First-principles data

Ca4Cd3Ag (space group Im-3m) by DFT (LDA) (remark: doubtful: it includes the strain energy of another functional's geometry) => energy of mixing from CaAg and CaCd in the Pm-3m structure 14.19 meV/atom